Simulation summary

formula, symmetry, functional, result, measured
Co7PtPd6, #123, vdW-DF2, DOS within ~0.4 eV of E_F 1.183 states/eV per atom; spin polarisation in the vicinity of the Fermi level -75.50 %; maximum local spin moment 1.845 Bohr magnetons, -
Ni, -, DFT (PBEsol), Θ_D (elastic) 517.5 K, Debye temperature = 450 K (fcc)
Li3Hg, #221, MACE-MPA-0 (machine-learned potential), compression modulus 27 GPa, -
Ag6Cu6Sn3Sb, Pmm2, MACE-MPA-0 (machine-learned potential), ΔH_f 0.07 eV/atom, -